Computed values

Rh2NbAl (space group P4/mmm) by r²SCAN → modulus of rigidity (G) 114 GPa, Young's modulus 293 GPa
HfNbNi6 (space group P-6m2) by r²SCAN → modulus of rigidity (G) 89 GPa, Young's modulus 234 GPa